When Hf2Co6C (space group Fm-3m) (NM calculation) is calculated with GGA-PBEsol, the density of states within about 0.2 eV of the Fermi energy is 0.972 states/eV per atom and the total energy with respect to the ferromagnetically initialised solution is 10.19 meV per Co atom.
When Ca2Ir3As4 (space group P4mm) (on the lattice of Ca2Co3As4) is calculated with HSE06 hybrid DFT, the density of states within about 0.2 eV of the Fermi energy is 0.272 states/eV per atom.
We ran DFT-LDA on 1T-SiTe2 (+1.5% strain applied along the [11-20] axis) and found that its density of states within about 0.2 eV of the Fermi energy is 0.467 states/eV per atom and its avg. Fermi velocity v_F is 5.171 10⁵ m/s.
When Sc2PdNi3Al2 (space group P3m1) is calculated with r2SCAN meta-GGA (remark: doubtful: the average over energy may be far from the value at the Fermi level itself, and can even change the other way), the density of states within about 0.2 eV of the Fermi energy is 0.695 states/eV per atom.
When FeCo3Al2 (space group P4/mmm) is calculated with GGA-PBEsol, the density of states within about 0.2 eV of the Fermi energy is 0.405 states/eV per atom, the modulus of rigidity (Hill average) is 108.7 GPa, the E_VRH is 275.8 GPa, the C11 is 292.0 GPa, the C12 is 152.6 GPa and the C13 is 154.8 GPa.
We ran HSE06 hybrid DFT on AgCu7 (space group Fm-3m) and found that its density of states within about 0.2 eV of the Fermi energy is 0.241 states/eV per atom.
When HfNb2P (space group Cmcm) (+3% biaxial strain in the (001) plane) is calculated with r2SCAN meta-GGA, the density of states within about 0.2 eV of the Fermi energy is 0.396 states/eV per atom, the strain energy E_s is 28.02 meV atom⁻¹ and the direction-averaged in-plane stress σ_ip (positive for tension) is 8.424 GPa.
We ran r2SCAN meta-GGA on Sr4Hg5La (space group P4/mmm) and found that its density of states within about 0.2 eV of the Fermi energy is 0.677 states/eV per atom.
When FeCo3Zn4 (space group P4/mmm) (+3% (001) biaxial strain) is calculated with OFR2, the density of states within about 0.2 eV of the Fermi energy is 0.591 states/eV per atom, the spin polarization near the Fermi level is -40.44 % and the maximum atom-resolved spin moment is 2.476 μB.
We ran DFT-LDA on Tl2TiFCl4 (space group P4/mmm) and found that its density of states within about 0.2 eV of the Fermi energy is 0.595 states/eV per atom, its spin polarization near the Fermi level is 99.99 % and its maximum atom-resolved spin moment is 0.903 μB.
We ran GGA-PBEsol on TaNi7 (space group P-6m2) (remark: doubtful: the average over energy may be far from the value at the Fermi level itself, and can even change the other way) and found that its density of states within about 0.2 eV of the Fermi energy is 1.390 states/eV per atom.
We ran GGA-PBEsol on Pd5Cu3 (space group P4/mmm) and found that its density of states within about 0.2 eV of the Fermi energy is 1.122 states/eV per atom, its modulus of rigidity (Hill average) is 58.30 GPa, its E_VRH is 158.8 GPa, its C11 is 279.9 GPa, its C12 is 123.4 GPa and its C13 is 175.7 GPa.
We ran r2SCAN+SOC on ScGe3 (space group Cmcm) and found that its density of states within about 0.2 eV of the Fermi energy is 0.321 states/eV per atom.
When Mn5CoZn4 (space group P4/mmm) is calculated with r2SCAN+rVV10, the density of states within about 0.2 eV of the Fermi energy is 0.439 states/eV per atom, the spin polarization near the Fermi level is -27.40 % and the maximum atom-resolved spin moment is 3.889 μB.
We ran mBEEF on CaIrO3 (space group P6322) (at 2 gigapascals) and found that its density of states within about 0.2 eV of the Fermi energy is 0.548 states/eV per atom.
We ran DFT-LDA on alpha-MoB2 and found that its density of states within about 0.2 eV of the Fermi energy is 0.472 states/eV per atom and its avg. Fermi velocity v_F is 6.683 10⁵ m/s.